Calculated properties

## Si (space group Fd-3m), cleavage fracture along a (111) sheet of H_i defects, after cleavage and relaxation with H left on the surface, electrically neutral slab, plane-to-plane distance 2.36 Å where cut, H areal density in the plane 15.61 atoms/nm² or 2 per primitive mesh
r²SCAN results
remark: may be a surface state
depth of the highest filled level below the vacuum level (of the face with H): 4.85 eV

## cyclo[CH2CHCHCHCHCH] surface species on ruthenium (10-15)
optB88-vdW//rev-vdW-DF2 results
remark: the same calculation in rev-vdW-DF2 missed its lab check
formation energy (against CH4(g) and H2(g)): 3.79 eV

## amorphous In-Ga oxide (In:Ga = 3:1), O atom (bonded to 2 In and 1 Ga; 3.29 Å from the defect) at an O vacancy (charge 0; the missing O was bonded to 1 In and 2 Ga; nearest metals Ga at 2.0 Å, In at 2.0 Å, Ga at 2.7 Å, Ga at 3.2 Å and In at 3.5 Å)
r²SCAN results
remark: such values missed their lab check; a learned potential made the glass
quadrupole coupling C_Q of ¹⁷O: 6.18 MHz
field-gradient asymmetry η: 0.28

## As atom with a dangling bond and two back bonds to Ga near the boundary between Al2O3 and As-terminated (001) GaAs, 0.7 Å into the GaAs from interface 1, the upper As-terminated (001) face of GaAs against Al2O3, total charge 0, reaction: As• + H2 → As-H + H
HISS + transition-state theory with a kT/h prefactor results
remark: one path at one site in one model; a route with other bond changes is lower; the released atom ends up bonded, not free; not checked against measurements
log10 of the zero-point-corrected forward rate per second (at 125 °C): 6.9
log10 of the zero-point-corrected forward rate per second (at 400 °C): 9.6

## Pbcn ZrO2 (110) slab in vacuum (4 cation layers), indexing cell 5.0 Å × 5.6 Å × 5.2 Å, H2O uptake of 2 per 39 Å² per side
r²SCAN+rVV10 results
remark: not checked against measurements; the Pbcn crystal isn't quite a minimum; it may have no barrier to the lower form; only metastable
change from the bulk in the spacing between cation layers 1 and 2 (counted from the surface, mean of both faces): -3.7 %
change from the bulk in the spacing between cation layers 2 and 3 (counted from the surface, mean of both faces): -2.8 %

## wurtzite AlN, W substitutional on Al (W_{Al}), minimum-energy configuration at every charge state
r²SCAN results
remark: not checked against measurements
lowest principal value of the elastic dipole (positive if it expands the crystal) (charge +3, Fermi level at the valence band top): 1.6 eV
middle principal value of the elastic dipole (positive if it expands the crystal) (charge +3, Fermi level at the valence band top): 1.6 eV
highest principal value of the elastic dipole (positive if it expands the crystal) (charge +3, Fermi level at the valence band top): 23.5 eV

## dissociation of adsorbed MoO(OH) into adsorbed MoO2 and H on Mo/Si-terminated tetragonal MoSi2(110)
harmonic transition-state theory on optB88-vdW//rev-vdW-DF2 results
remark: the same calculation in rev-vdW-DF2 missed its lab check on barriers
log10 of the forward rate constant in s⁻¹ (200 °C): 3.9
log10 of the forward rate constant in s⁻¹ (300 °C): 5.4
log10 of the forward rate constant in s⁻¹ (400 °C): 6.4
log10 of the backward rate constant in s⁻¹ (300 °C, per site at unit coverages): 3.0

## gas-phase ion-pair formation e⁻ + HfCp2Br → HfCpBr⁺ + Cp⁻ + e⁻
B2GP-PLYP-D3(BJ)//ωB97X-D3(BJ) results
remark: not checked against measurements
thermochemical threshold energy at 0 K: 9.38 eV

## F on O's site in amorphous In-Ga-Zn oxide (In:Ga:Zn = 1:1:4), mean over sites
r²SCAN results
remark: a learned potential made the glass; not checked against measurements; the sites that gave a value needn't be typical
reaction energy of filling the O vacancy (negative if favourable) (from ½F2, charge 0 when empty and +1 when filled, Fermi level at the conduction band minimum): -4.66 eV
reaction energy of filling the O vacancy (negative if favourable) (from ½F2, charge +2 when empty and +1 when filled, Fermi level at the conduction band minimum): -4.65 eV

## absorbed moisture (a single H2O, molecular or as two -OH groups) in amorphous indium-gallium-zinc oxide with a metal atom ratio of 2:3:1, at a site beside a void where it rests at charge 0 as two hydroxyls, with O bonded to Ga at 1.93 Å, In at 2.21 Å, and O bonded to Zn at 2.04 Å, In at 2.19 Å, Fermi level at the conduction band minimum, against water vapour
HISS results
remark: a learned potential made the glass; not checked against measurements, and a related check on crystals missed; without dispersion; one site in one model
formation energy (charge 0): -1.76 eV

## a-InGaZnO4 at a low density of 5.53 g/cm³, Ga atom (with a share of the trapped electrons; neighbours O at 1.85, 1.87 and 1.90 Å; nearest metal In at 2.65 Å; 1.79 Å from the defect) at an O vacancy (charge 0; the missing O was bonded to 3 In and 1 Ga; nearest metals In at 1.7 Å, Ga at 1.8 Å, In at 2.4 Å, In at 2.6 Å and Zn at 3.3 Å)
HSE06 on r²SCAN geometries results
remark: such values missed their lab check; a learned potential made the glass
quadrupole coupling C_Q of ⁷¹Ga: 9.8 MHz
field-gradient asymmetry η: 0.75

## *CH3N(CH3)CHCHN(CH3)CH3 + *O → *CH3N(CH3)CHCN(CH3)CH3 + *OH on Co(0001)
harmonic transition-state theory on optB88-vdW//rev-vdW-DF2 results
remark: the same calculation in rev-vdW-DF2 missed its lab check on barriers
log10 of the forward rate constant in s⁻¹ (200 °C, per site at unit coverages): 4.0
log10 of the forward rate constant in s⁻¹ (300 °C, per site at unit coverages): 5.6
log10 of the forward rate constant in s⁻¹ (400 °C, per site at unit coverages): 6.7
log10 of the backward rate constant in s⁻¹ (300 °C, per site at unit coverages): 5.0

## reaction of H2F3⁻ with GeH(GeH3)2-H (a germanium cluster model) in water that breaks the Ge–H bond, 3 additional explicit water molecules, 1 M etchant, direct pathway without adduct formation
ωB97M-V/SMD//B3LYP-D4 results
remark: this method missed its lab check; the change with temperature is unreliable; ωB97M-V's barriers for Ge and SiGe are far above those from measured etch rates
Gibbs energy barrier at 80 °C (largest rise from the reactants or any minimum reached first): 144.5 kJ/mol
log10 of the Eyring rate per bond in s⁻¹ (80 °C, 1 mol/L of etchant): -8.5

## polar orthorhombic (Pca21) ZrO2 with Al on 6.25% of the cation sites, compensating vacancies on 1.56% of the O sites and uncompensated vacancies on 3.12% of the O sites, stress-free, one quasi-random Zr30Al2O61 cell, single domain, axis 1 the long one and 3 along the polarization as counted from fluorite
r²SCAN+rVV10 results
remark: not checked against measurements
piezoelectric constant d33: -2.3 pm/V
piezoelectric constant d31: 0.2 pm/V
piezoelectric constant d32: -2.6 pm/V
piezoelectric constant d15: -1.0 pm/V
piezoelectric constant d24: 14.8 pm/V
piezoelectric constant d33,f of a clamped film (along c): -3.17 pm/V

## gaseous CH2NHMe, name: methylaminomethyl radical
ωB97M-V//ωB97X-D3(BJ) results
remark: not checked against measurements
vertical ionization energy: 6.58 eV

## polar orthorhombic (Pca21) Hf0.5Zr0.5O2 with Ce on 18.8% of the cation sites, stress-free, one quasi-random Hf13Zr13Ce6O64 cell
r²SCAN+rVV10 results
effective coordination number of O: 3.3
mean bond length of O: 2.162 Å